First-principles data

Task: estimate the DFT (PBEsol) result for Mo4 cluster on Ir(111) (most stable cluster geometry obtained, surface reaction not included) (remark: the same calculation in r2SCAN+rVV10 missed its lab check; rests on an intact structure that is metastable against reacting with the surface).
Answer: Eb/n relative to isolated adatoms (positive = attractive) 0.36 eV, ΔE for detaching one adatom to infinite separation on the surface 0.30 eV, ΔE per atom relative to bulk metal 0.92 eV, cluster binding energy per atom with respect to atoms in vacuum (> 0 if bound) 6.20 eV and dissociation energy into adsorbed 2-atom and 2-atom clusters 1.52 eV

Q: What does PBEsol ΔSCF on r²SCAN geometries give for an O atom (bonded to 2 Ta at 1.86 to 1.92 Å with an angle of 154°; 4.0 Å into the amorphous Ta2O5 from the electrode's outer plane) in a stack of TiN(001)/a-Ta₂O₅/TiN(001) MIM structure with 5.2 added oxygen atoms per nm² (remark: atoms' shifts narrowly missed their lab check; one small model of the interface; the oxide's binding energies are probably too high)?
A: The XPS binding energy of O 1s with respect to the Fermi level, calibrated to a single experimental line is 530.48 eV.